Simulation summary

We ran r2SCAN+rVV10 on Na3YU2Te6 (C2/m) and found that its nearest-neighbour Y–Te distance is 3.10 angstrom, its nearest-neighbour U–Te distance is 3.17 angstrom and its nearest-neighbour Na–Te distance is 3.20 angstrom.
We ran r2SCAN on Mg4Rh2GaAl (P-6m2) and found that its lightness (L*) is 79, its CIE a* is -4, its b* value is -2 and its metric chroma C*_ab is 4.
We ran r2SCAN+U on Mn3O2F4 (C2) and found that its average QTAIM charge of Mn is 1.83 e, its average QTAIM charge of O is -1.16 e and its average QTAIM charge of F is -0.79 e.
We ran r2SCAN on Ba5Mg4Au4 (I4/m) and found that its R(450 nm) is 59 %, its R(550 nm) is 60 %, its R(633 nm) is 64 % and its R(650 nm) is 65 %.
We ran r2SCAN on Ti2RhGa (Cmmm) and found that its product of resistivity and electron mean free path along the least favourable axis is 19.0 ×10⁻¹⁶ Ω m².
We ran r2SCAN on cubic Laves phase GdPt2 and found that its interband part of Im ε(ω) at a photon energy of 0.5 eV is 46, its interband part of Im ε(ω) at a photon energy of 0.75 eV is 62, its interband part of Im ε(ω) at a photon energy of 1 eV is 34, its interband part of Im ε(ω) at a photon energy of 1.25 eV is 26, its interband part of Im ε(ω) at a photon energy of 1.5 eV is 24 and its interband part of Im ε(ω) at a photon energy of 2 eV is 32.
When Cs3YF7 (Cm) is calculated with HSE06, the theoretical electronic band gap is 3.00 eV.
When Cu5ZnAl4 (P4/mmm) is calculated with r2SCAN, the nearest-neighbour Cu–Al distance is 2.53 angstrom and the nearest-neighbour Cu–Zn distance is 2.54 angstrom.